DFT results

Within DFT-LDA, Bi5SnS5 in C2/m is found to have a density of states within about 0.4 eV of the Fermi level of 0.376 states/eV per atom.

Within revM11, BTe in P-3m1 is found to have an onset of strong absorption (10 per μm) of 7.688 eV, a reflectance at 589 nm of 15.70 %, a refractive index at 589 nm of 2.312, an extinction coefficient at 589 nm of 0.000, a refractive index at 193 nm of 2.892 and an extinction coefficient at 193 nm of 0.000.

Within r²SCAN, Co2CuO4Pt in P2/c, no. 13 (at 6 GPa) is found to have a calculated band gap of 0.00 eV.

Cr2Mn3V in P4/mmm, no. 123 was studied in MACE-MPA-0 (machine-learned potential) (remark: without LO-TO splitting), where its highest zone-center phonon equals 265 cm⁻¹.

ordered Cd0.75Hg0.25S0.5Se0.5 in R-3m, no. 166 was studied in N12 (remark: doubtful: it includes the strain energy of another functional's geometry), where its formation energy equals -0.27 eV per atom.

Within GGA-PBEsol, Mn2HgC in R-3m is found to have a formation energy of 0.01 eV per atom.

Within r²SCAN, Se5SnZn4 in I4/mmm, no. 139 is found to have a volume of 20.5 Å³ per atom.

Within r²SCAN, AlFe2Ti in P4/mmm, no. 123 is found to have a magnetic moment of 0.17 μB per atom. In experiments on AlFe2Ti (phase not stated), the saturation moment per atom is 0.0275 μB (4.2 K).

Within WC, Br5Rb2V in I4mm, no. 107 (-2.4% uniaxial strain along [001]) is found to have a spin polarisation near the Fermi level of 100 % and a largest spin moment on one atom of 1.829 μB.

CrCu2Fe5 in I4/mmm, no. 139 was studied in PBEsol+SOC (remark: doubtful), where its density of states within about 0.2 eV of the Fermi level equals 0.943 states/eV per atom, its largest spin moment on one atom equals 1.863 μB and its largest orbital moment on one atom, in size equals 0.047 μB.

Within r²SCAN, AgInSeTe in R3m (+2.4% biaxial strain in the (0001) plane) is found to have a strain normal to the (0001) plane of -2.151 %.

Within r²SCAN, CuRhF6 in P-3 (remark: doubtful: the run may have ended in a false, metastable or unconverged electronic or spin state) is found to have a calculated band gap of 0.00 eV.

Within GGA-PBEsol, AsCl6Ga in R-3, no. 148 is found to have a formation energy of -0.84 eV per atom.

Within DFT-LDA, HfS3Te3Zr2 in Cm, no. 8 (+1.2% biaxial strain in the (001) plane) is found to have a density of states within about 0.2 eV of the Fermi level of 0.177 states/eV per atom.

Rh5Ta in Cmmm, no. 65 was studied in GGA-PBEsol, where its formation energy equals -0.39 eV per atom.

Co2O6ScTa in R3, no. 146 was studied in HSE (remark: doubtful: the cells may be in different spin or electronic states, so their differences needn't come from the stated change), where its electron effective mass equals 1.96 electron masses.

Ba2BrC2 in C2/c, no. 15 (on the lattice of Ba2C2I) was studied in GGA-PBEsol, where its density of states within about 0.2 eV of the Fermi level equals 0.436 states/eV per atom.

Co2Fe4NiPd in P4mm, no. 99 was studied in r²SCAN, where its magnetic moment equals 2.07 μB per atom.

Zr2FeRh in Fm-3m was studied in PBEsol+DMFT, where its largest lasting moment of a d shell in the paramagnet equals 0.716 μB, its largest instantaneous moment of a d shell equals 1.869 μB and its mass enhancement of the quasiparticles equals 1.540.

Co3MoW2 in Pmm2, no. 25 was studied in PET-OMat-S (machine-learned potential), where its formation energy equals 0.13 eV per atom.

Within GGA-PBEsol, cubic cesium tantalate is found to have a calculated band gap of 1.78 eV.

Within HSE, Be2S7Zn5 in R3m, no. 160 (+1% biaxial strain in the (0001) plane) is found to have a lattice constant a of 3.756 Å, a lattice constant c of 63.99 Å, a density of 3.628 g/cm³, a mean distance to the nearest neighbour of 2.255 Å, a shortest distance from S to its first shell of neighbours of 2.091 Å and a longest distance from S to its first shell of neighbours of 2.343 Å.

Within r2SCAN-L, MoRh5RuTa in Pmm2, no. 25 (remark: doubtful: it includes the strain energy of another functional's geometry) is found to have a formation energy of -0.35 eV per atom.

BrPdTe in C2/m, no. 12 was studied in CAM-B3LYP, where its calculated band gap equals 3.65 eV.